First-principles data

| crystal | space group | system | theory | remark | result |
|---|---|---|---|---|---|
| intermetallic CrPdPt2 | P4/mmm | - | r2SCAN meta-GGA | - | density of electronic states g(E) within roughly 0.4 eV on either side of the Fermi level 1.146 states/eV per atom; spin polarization near the Fermi level 43.75 %; largest local spin magnetic moment μ_spin 3.241 μ_B; local orbital moment on the most magnetic species 0.065 μ_B; energy of mixing ΔE_mix (reference states: CrPt3 and CrPd3, both in space group Pm-3m) -12.08 meV atom⁻¹ |
| HfZrCoSi2 | C2/m | - | DFT (PBEsol) | - | density of electronic states g(E) within roughly 0.4 eV on either side of the Fermi level 0.617 states/eV per atom |
| hexagonal Sb2Te | P-3m1 | - | rev-vdW-DF2 | - | density of electronic states g(E) within roughly 0.4 eV on either side of the Fermi level 0.186 states/eV per atom |
| WCrMn4 | F-43m | Ni substituting for Cr, 1 in 4 | DFT-LDA | - | density of electronic states g(E) within roughly 0.4 eV on either side of the Fermi level 1.282 states/eV per atom |
| intermetallic Sr4Ca3Au2 | C2/m | - | r2SCAN meta-GGA | - | density of electronic states g(E) within roughly 0.4 eV on either side of the Fermi level 0.904 states/eV per atom |
| intermetallic BaIn6Al2 | P4/mmm | - | MS-B86bl | - | density of electronic states g(E) within roughly 0.4 eV on either side of the Fermi level 0.514 states/eV per atom |
| intermetallic Ta3Ir | Pm-3n | substitutional Pt impurity at the Ir site, 1 in 8 | DFT-LDA | - | density of electronic states g(E) within roughly 0.4 eV on either side of the Fermi level 0.628 states/eV per atom |
| intermetallic Pd5AuIn3 | P63/mcm | - | HSE06 hybrid DFT | - | density of electronic states g(E) within roughly 0.4 eV on either side of the Fermi level 0.291 states/eV per atom |
| ZrPd2Ag | P4/mmm | - | r2SCAN meta-GGA | - | density of electronic states g(E) within roughly 0.4 eV on either side of the Fermi level 0.392 states/eV per atom |
| Sb8Te3 | C2/m | neutral N in an interstitial position, 33-atom cell | rVV10 | - | density of electronic states g(E) within roughly 0.4 eV on either side of the Fermi level 0.256 states/eV per atom |
| Pt6Te7I | Cm | close pair | r2SCAN meta-GGA | - | density of electronic states g(E) within roughly 0.4 eV on either side of the Fermi level 0.340 states/eV per atom |
| Hf5Co2Au | I4/mcm | Cu substituting for Au, 1 in 4 | DFT (PBEsol) | - | density of electronic states g(E) within roughly 0.4 eV on either side of the Fermi level 0.995 states/eV per atom |
| Sn4Si4CGe7 | Pm | neutral Sn vacancy (site 2 of 4), 32-atom cell | rMS-RPBEl | - | density of electronic states g(E) within roughly 0.4 eV on either side of the Fermi level 0.214 states/eV per atom |
| niobium molybdenum chromium carbide NbMo2CrC2 | P3m1 | substitutional Ti impurity at the Nb site, 1 in 4 | DFT (PBEsol) | doubtful: the average over energy may be far from the value at the Fermi level itself, and can even change the other way | density of electronic states g(E) within roughly 0.4 eV on either side of the Fermi level 0.571 states/eV per atom |
| yttrium tin sulfide Y5SnS4 | I4/m | substitutional C impurity at the S site, 1 in 12 | HSE06 hybrid DFT | - | density of electronic states g(E) within roughly 0.4 eV on either side of the Fermi level 0.278 states/eV per atom |
| intermetallic TiNb2Pt | P42/mmc | neutral Ti vacancy, 32-atom cell | r2SCAN meta-GGA | - | density of electronic states g(E) within roughly 0.4 eV on either side of the Fermi level 0.868 states/eV per atom |
| Ti2V3Fe | R-3m | - | HSE12 | - | density of electronic states g(E) within roughly 0.4 eV on either side of the Fermi level 0.464 states/eV per atom; arithmetic mean of the Voigt and Reuss shear moduli 86.31 GPa; polycrystalline Young's modulus (Hill) 226.7 GPa; elastic stiffness coefficient c11 304.2 GPa; elastic stiffness coefficient c12 147.0 GPa; elastic stiffness coefficient c13 141.8 GPa |
| WAl4 | Cm | Zn substituting for Al (site 4 of 7), 1 in 24 | BEEF-vdW | - | density of electronic states g(E) within roughly 0.4 eV on either side of the Fermi level 0.367 states/eV per atom |
| HfTaNb6 | Amm2 | Mn substituting for Ta, 16.7% Mn | DFT (PBEsol) | - | density of electronic states g(E) within roughly 0.4 eV on either side of the Fermi level 1.346 states/eV per atom |
| intermetallic Rh5Sn3 | Cmmm | - | HSE06 hybrid DFT | - | density of electronic states g(E) within roughly 0.4 eV on either side of the Fermi level 0.347 states/eV per atom |
| V2Pt2SSe7 | Pm | neutral S on the Se site (site 7 of 7), 24-atom cell | r2SCAN meta-GGA | - | density of electronic states g(E) within roughly 0.4 eV on either side of the Fermi level 0.254 states/eV per atom; spin polarization near the Fermi level 60.87 %; total spin magnetic moment of the cell 3.999 μ_B; largest local spin magnetic moment μ_spin 1.384 μ_B |
| intermetallic BaMg2AuAg | I4mm | substitutional Y impurity at the Ba site, 1 in 5 | SG4 | - | density of electronic states g(E) within roughly 0.4 eV on either side of the Fermi level 0.543 states/eV per atom |
| TiRh3 | Pm-3m | Lu substituting for Ti, 25% Lu | DFT (PBEsol) | - | density of electronic states g(E) within roughly 0.4 eV on either side of the Fermi level 0.939 states/eV per atom |
| ordered Zr0.5Ti0.5Se2 | P2/m | substitutional Gd impurity at the Ti site, 1 in 4 | optPBE-vdW | - | density of electronic states g(E) within roughly 0.4 eV on either side of the Fermi level 0.249 states/eV per atom; spin polarization near the Fermi level 2.59 %; total spin magnetic moment of the cell 6.906 μ_B; largest local spin magnetic moment μ_spin 6.745 μ_B |